First-principles data

Formula  Symmetry  Method  Result
Ag3 C6 Cd1 K1 N6  P312, No. 149  r2SCAN  density of states effective mass for electrons 0.75 m0; effective conduction band density of states (300 K) 1.6e+19 per cm³; ΔE to next CB 1.14 eV; mh 1.8 m0; mdh* 2.6 m0; effective density of states at the valence band edge at 300 K 1.1e+20 per cm³
Au4 Ba2 Ge3 Sb1  P4̄m2, No. 115  r2SCAN  occupation n_5p per Ba atom 6.0; Ba 5p-band center vs. EF (occupied states) -13.53 eV; occupation n_5d per Au atom 9.6; Au 5d-band center vs. EF (occupied states) -4.85 eV; occupation n_4s per Ge atom 1.7; Ge 4s-band center vs. EF (occupied states) -8.29 eV